Calculated properties

Within HSE06, the Mn_{Ti} defect in rhombohedral BaTiO3 (#160) is found to have a distance from the Mn atom to its nearest neighbour, O (charge -3) of 2.14 Å and a displacement of the Mn atom from the lattice site (charge -3) of 0.15 Å.
A Hf atom (bonded to 4 O at 2.04 to 2.17 Å, 1 C at 2.07 Å and 1 N at 2.32 Å; bonded to the added C; 2.3 Å into the monoclinic HfO2(010) from the electrode's outer plane) at interstitial C (2.1 Å into the monoclinic HfO2(010) from the electrode's outer plane) in a stack of TiN(001)/HfO2(010)/TiN(001) heterostructure with HfO2 in the monoclinic phase was studied in r²SCAN ΔSCF (remark: atoms' shifts narrowly missed their lab check; one small model of the interface; the stack has a lower, rebuilt form; includes a wider rearrangement of the stack; atoms move off their sites; the oxide's binding energies are probably too high), where its difference of the Hf 4f binding energy from that of gaseous HfF4 (the solid's counted from the Fermi level, and the gas's from the vacuum level) equals -9.49 eV.
Within HSE06 on r²SCAN geometries, an In atom (bonded to 5 O at 2.09 to 2.22 Å) (the lower in coupling of 2 such) in a-In-Ga-O (cation ratio In:Ga = 3:1) (defect-free quenched configuration #6) (remark: such values missed their lab check, which had only other elements; a learned potential made the glass) is found to have a quadrupole coupling C_Q of ¹¹⁵In of 161 MHz.
a short-circuited W(110)/Hf0.5Zr0.5O2(001)/W(110) capacitor with a polar Pca2_1 film (film 8 cation planes thick, ordered alloying, bcc W at the film's in-plane lattice constant, sharp monodomain, cubic fluorite reference for P, Nb monolayer substituting the top electrode's film-side first plane, polarization pointing from the top interface toward the bottom) was studied in r²SCAN+rVV10 (remark: not checked against measurements), where its out-of-plane zero-field polarization of the structure in the film's middle (counted from cubic fluorite) equals 62.3 μC/cm², its electric displacement field in the film's middle equals 64.6 μC/cm², its out-of-plane strain in the film's middle (relative to the bulk at the same in-plane lattice) equals -0.4 % and its mean out-of-plane polar cation-anion offset in the bulk equals 0.29 Å.
Within RPBE//rev-vdW-DF2, SiH2I2 adsorbed on the Ru/Si-terminated (110) facet of RuSi with CsCl-type structure at an F precoverage of 12.3 per nm² (slab cell with a surface area of 0.97 nm²) (remark: the same calculation in rev-vdW-DF2 missed its lab check on clean surfaces; the surface itself rearranges; the layer rearranges into a lower form than its reference; an adsorbed state may be short-lived; it may split as it lands; the layer has a lower arrangement that the search missed; may include a further rebuilding of the surface) is found to have an adsorption energy (negative if bound) of 0.65 eV.
tetragonal HfO2:Al,W (P42/nmc, 6.25% Al and 3.12% W relative to all cations) (fully relaxed, single Hf29Al2WO64 SQS) was studied in LDA (remark: not checked against measurements; the tetragonal cell is distorted, and is tetragonal only on average), where its shortest edge of the pseudocubic cell equals 4.990 Å, its middle edge of the pseudocubic cell equals 5.007 Å and its longest edge of the pseudocubic cell equals 5.142 Å.
Within RPBE on rescaled r²SCAN geometries, brittle cleavage parallel to the (211) crystallographic plane of cubic Nb (#229) (2.86 Å × 9.34 Å simulation cell, separated along a stepped cut) (remark: not checked against measurements; may be of another magnetic state) is found to have a relaxed work of separation (both faces together, for the lowest structure found in r2SCAN) of 4.30 J/m².
Within r²SCAN+rVV10, the reaction Si-H + HCl → Si-Cl + H2 of one molecule with one Si-H bond in amorphous SiCN:H with a hydrogen content of 21 at.% (simulation cell Si46N32C26H28) (at one 1.5 Å bond picked as typical, with the attacked Si bonded to H at 1.50, C at 1.82, C at 1.84 and C at 1.88 Å, and the leaving H to 1 Si, at the transition state) (remark: the glass is a bond-switching model; other bonds change too) is found to have an imaginary wavenumber with the rest of the glass held still of 413 cm-1, a distance from the attacked Si to the leaving H of 1.87 Å, a distance from the attacked Si to the molecule's Cl of 3.19 Å, a distance from the molecule's Cl to the transferred H of 1.85 Å and a distance from the leaving H to the transferred H of 0.83 Å.
Within one-shot HSE06 on r²SCAN+rVV10 orbitals and geometries, a free-standing (0001) film of 6 cation layers cut from wurtzite (P63mc) ZnO (2×2 cell, with 4 × (NH2⁻ added on the positive face and H⁺ added on the negative face) per 36 Å² cell) (remark: not checked against measurements; some molecules are loosely bound and turn easily; sensitive to the arrangement of H; the k-mesh can miss a band edge) is found to have an electron affinity (from the bulk band edge, polarization's positive face) of 2.58 eV and an electron affinity (from the bulk band edge, polarization's negative face) of 2.69 eV.
Within harmonic transition-state theory on rev-vdW-DF2, the reaction (Cp)* → CHCHCHCHCH* on Si-terminated Mo5Si3(110) (remark: this method missed its lab check on barriers) is found to have a log10 of the forward rate constant in s⁻¹ (200 °C) of 6.7, a log10 of the forward rate constant in s⁻¹ (300 °C) of 7.8, a log10 of the forward rate constant in s⁻¹ (400 °C) of 8.6 and a log10 of the backward rate constant in s⁻¹ (300 °C) of 4.5.
A N_{O}-Hf_{Ga} pair in beta-Ga2O3 (#12) (ground-state structure at each charge state q) was studied in HSE06 (remark: the pair may not be bound; not checked against measurements), where its relaxation volume (charge +1, Fermi level at the valence band top) equals 10.2 Å³ and its relaxation volume (charge +1, Fermi level at the conduction band bottom) equals 17.6 Å³.
An O atom (of a hydroxyl; neighbours Zn at 2.23 Å (which has 5 O), Ga at 2.32 Å (5 O), In at 2.39 Å (6 O), In at 2.45 Å (6 O); H at 0.971 Å; 0.97 Å from the defect) at an O vacancy holding two H (charge +2; as one H on metal and a hydroxyl; the missing O was bonded to 1 In and 2 Ga; nearest metals Ga at 1.9 Å, In at 2.1 Å, Ga at 2.5 Å, In at 3.1 Å and Ga at 3.5 Å) in amorphous In-Ga-Zn-O (In:Ga:Zn = 2:3:1) was studied in r²SCAN (remark: not checked against measurements; a learned potential made the glass; without the cell's charged background, about 0.2 eV higher per unit of positive charge; with the core hole its sign may differ), where its initial-state O 1s binding-energy shift (relative to its element's mean in the defect-free film) equals 0.85 eV and its initial-state O 1s binding-energy shift (relative to the same atom without the defect) equals 1.60 eV.
Within r²SCAN, decohesion at a (111) layer of gallium atoms substituting for silicon in cubic CoSi2 (#225) (C1 fluorite type, Ga density 2.05 nm⁻² (1/4 planar primitive cells), cell kept neutral, split between atomic planes 1.53 Å apart, Si as the outermost layer on each side) is found to have a rigid separation energy (at a rigid opening of 0.25 Å) of 0.385 J/m², a rigid separation energy (at a rigid opening of 0.45 Å) of 0.943 J/m², a rigid separation energy (at a rigid opening of 0.65 Å) of 1.490 J/m², a rigid separation energy (at a rigid opening of 0.9 Å) of 2.070 J/m², a rigid separation energy (at a rigid opening of 1.4 Å) of 2.796 J/m² and a rigid separation energy (at a rigid opening of 2.2 Å) of 3.154 J/m².
The Fe_{C} defect in cubic C (#227) (charge +1, spin 1/2, about D2d symmetry, nucleus: C with 4 C at 1.54 to 1.55 Å, 2.96 Å from the atom with the most spin, mean of 12 alike) was studied in HSE06, where its principal ¹³C hyperfine value (smallest in size) equals 0.58 MHz, its principal ¹³C hyperfine value (middle in size) equals -2.00 MHz, its principal ¹³C hyperfine value (largest in size) equals -2.45 MHz and its core-polarization part of the isotropic ¹³C hyperfine coupling equals 0.22 MHz.
The etch step H(g) → H (on the site's neighbour Ge), with the surface's Ge-Ge parted (the first reaction of H• near the Ge-Ge back bond of (*Ge)2(*GeBr)GeBr) on Ge(100)-(2×1):Br with one Br per dimer atom (A_cell = 1.28 nm²) was studied in r²SCAN+rVV10 (remark: not checked against measurements), where its adsorption energy before reaction (negative if bound) equals -0.10 eV and its reaction energy (from the separated reactants to the product) equals -1.06 eV.
Within HSE06 ΔSCF on r²SCAN+rVV10 geometries, a C atom (in C9H17N2Zr; bonded to H, 2 C and Zr; one of 5 alike) of the adsorbed product of the step N-H* + ZrCp(NMe2)3 → N-Zr(C5H5)(NMe2)2* + HNMe2 on (NH2 + H)/AlN(10-10) (one Al-NH2 bond per top Al, one N-H bond per top N) (at a coverage of 1.08/nm²) (remark: not checked against measurements; the product may have lower forms) is found to have a core-level C 1s binding-energy shift (relative to C bonded to H, 2 C and Zr in gaseous ZrCp(NMe2)3) of -1.36 eV.
MgZnO2 (Pmc21) with Ga on 3.12% of the Mg sites (6.6×10²⁰ cm⁻³) (ordered alloy, periodic array of neutral dopants, at the undoped r2SCAN lattice, no spin-orbit coupling) was studied in r²SCAN (remark: the same calculation in HSE06 missed its lab check), where its calculated change in the band gap (undoped host with as many electrons in jellium) equals -0.014 eV, its rise of the absorption edge (undoped host with as many electrons in jellium) equals 0.747 eV, its optical effective mass (undoped host with as many electrons in jellium) equals 0.438 m_e and its unscreened plasma energy (undoped host with as many electrons in jellium) equals 1.44 eV.
Within HSE06, a Te_{Si}-As_{Si} pair in Si (ground-state structure at each charge state q) (remark: the pair may not be bound; a charge isn't stable at this strain) is found to have a change in formation energy at -2% biaxial strain in the (001) plane in the most favourable orientation (charge +2, Fermi level at the valence band top) of 438 meV, a change in formation energy at +2% biaxial strain in the (001) plane in the most favourable orientation (charge +2, Fermi level at the valence band top) of 50 meV and a change in formation energy at -1% strain under uniaxial stress along [110] in the most favourable orientation (charge +2, Fermi level at the valence band top) of 180 meV.
Cleavage through a sheet of In on Cu sites in the (100) plane of Cu (Fm-3m) (3.92 In per nm² or 1 per 4 primitive cells of the plane, neutral cell, cut between atomic planes 1.79 Å apart) was studied in r²SCAN (remark: this method missed its lab check), where its change in the relaxed work of separation per In atom (its segregation energy from the crystal to the new surface, negative if it embrittles) equals -1.25 eV and its relative change in the relaxed work of separation (from the pure crystal's) equals -22.5 %.
A Zn atom (bonded to 4 O; 2.64 Å from the defect) at an O vacancy with one H 2.3 Å away (charge -1; as H on metal; the missing O was bonded to 1 In and 4 Zn; the metals nearest to the vacant site are Zn at 1.5 Å, Zn at 1.7 Å, Zn at 2.0 Å, Zn at 2.4 Å and In at 2.4 Å) in amorphous In-Zn oxide (In:Zn = 1:5) was studied in LAK on r²SCAN geometries (remark: such values missed their lab check; a learned potential made the glass; it may ionize in a larger cell; metals trap two of the electrons, and in HSE06 such forms are almost never as stable as charge +1; the sign means little, as η is near 1), where its quadrupole coupling C_Q of ⁶⁷Zn equals 18.6 MHz.
Germanium diffusing by the vacancy mechanism in cubic IrAl (#221) (replacing iridium, with an iridium-site vacancy as its partner) was studied in PBEsol on r²SCAN geometries (remark: not checked against measurements), where its solute-vacancy binding energy (positive if they attract) equals 0.04 eV.
Within PBEsol ΔSCF on r²SCAN+rVV10 geometries, an O atom (bonded to 2 H, and to Si of the surface) of intact adsorbed H2O on clean β-Si3N4(10-10) slab (at a coverage of 0.76/nm²) (remark: not checked against measurements; less sure, as electrons probably drifted into a level that the hole pulls down) is found to have a core-level O 1s binding-energy shift (relative to O bonded to 2 H in gaseous H2O) of 2.94 eV.
CH3 adsorbed on Al-terminated Al3Ta(110) precovered with 8.6 Cl per nm² (1.4 nm² cell) was studied in RPBE//rev-vdW-DF2 (remark: the same calculation in rev-vdW-DF2 missed its lab check on clean surfaces; the surface itself rearranges; the layer rearranges into a lower form than its reference; may include a further rebuilding of the surface), where its adsorption energy (negative if bound) equals -0.49 eV and its change in adsorption energy from the clean surface (positive if weaker) equals 1.31 eV.
The Mn_{Ga} defect in tetragonal ordered Ga0.5Al0.5Sb (#115) (alloy with an ordered atomic arrangement) was studied in r²SCAN+rVV10 with HSE06 band edges (remark: spin-orbit coupling matters here, and is left out; less sure for a partly filled d or f shell; this method missed its lab check), where its transition level above valence band (0/-1) equals 0.10 eV and its transition level below conduction band (0/-1) equals 1.00 eV.
Within rev-vdW-DF2, H2O on Ru(0001) precovered with C8H12 (1,5-cyclooctadiene) at 1.3 per nm² (1.59 nm² cell, cod: 1,5-cyclooctadiene) is found to have a shortest bond from adsorbate O to surface Ru of 2.34 Å and a O-H bond length within the adsorbate of 0.98 Å.
interstitial H near the interface of Al2O3 on As-terminated GaAs(001) (3.5 Å into the amorphous Al2O3 from interface 2, the lower As-terminated (001) face of GaAs against Al2O3, bonded to 1 O at charge +1, bonded to 1 Al at charge -1) was studied in HSE06 (remark: one site in one model), where its net spin moment (charge state -1) equals 0.00 μB, its length of the H atom's shortest bond, to Al (charge state -1) equals 1.612 Å and its intrinsic atomic orbital (IAO) charge of the H atom (charge state -1) equals -0.26 e.
Within HSE06 on r²SCAN+rVV10 geometries, Nd-doped antipolar orthorhombic Pbca ZrO2 with 6.25% Nd on the cation sites and 1.56% charge-compensating O vacancies on the O sites (film constrained in plane to the (001) net of the polar phase, biaxially strained by -2%, own lowest-energy orientation, alloy modeled by one Zr30Nd2O63 SQS) (remark: not checked against measurements; 4f levels left out) is found to have a highest filled level relative to the polar Pca21 film's (aligned at the anions) of -0.12 eV and a lowest empty level relative to the polar Pca21 film's (aligned at the anions) of -0.02 eV.
A Ga atom (bonded to 4 O; to 5 O without the defect; 3.11 Å from the defect) at interstitial H (charge -1; as a hydroxyl; nearest metals Ga at 2.4 Å, In at 2.6 Å, Ga at 2.7 Å, Ga at 2.8 Å and Ga at 3.1 Å) in amorphous In-Ga oxide (In:Ga = 1:2) was studied in r²SCAN (remark: such values missed their lab check; a learned potential made the glass; metals trap two of the electrons, and in HSE06 such forms are almost never as stable as charge +1; includes a lasting rearrangement of the glass), where its quadrupole coupling C_Q of ⁷¹Ga equals 15.5 MHz and its field-gradient asymmetry η equals 0.18.
Within r²SCAN+rVV10, an unsupported ultrathin film of rutile-phase SnO2 (P42/mnm) consisting of 6 cation planes parallel to (100) (2×1 supercell (30 Å²), on top and bottom faces alike 1 sets each of 3 O replaced by 2 N) (remark: not checked against measurements) is found to have a mean cation Bader charge in cation layer 1 (counted from the surface, mean of both faces) of 2.17 e, a mean cation Bader charge in cation layer 2 (counted from the surface, mean of both faces) of 2.49 e and a mean cation Bader charge in cation layer 3 (counted from the surface, mean of both faces) of 2.59 e.
Within r²SCAN, interstitial Ar in WC (P-6m2) (another low site, Ar takes a site of C and pushes that atom out, Ar next to 6 W and 8 C, host C displaced off the lattice sites, 0.17 Å from the nearest ideal C site) (remark: rough, from a coarse k-mesh) is found to have a relaxation volume of 21.0 Å³.
Within r²SCAN, Al on Si's site in 4H-SiC (P63mc) (4H polytype, charge -1, C3v symmetry) is found to have a mean distance from Al to 4 C neighbours (for the defect's Al) of 1.974 Å and a net spin moment of 0 μB.
The etch reaction InF3(s) + 2 iPrOH(g) → InF(OiPr)2(g) + 2 HF(g) of bulk InF3 crystal (R-3c) was studied in r²SCAN+rVV10, where its overall reaction energy per atom removed equals 4.08 eV.